Calculated properties

Q: What does GGA-PBEsol give for NiCu<sub>2</sub>Al in F-43m?
A: The formation energy from the elements is -0.3 eV/atom.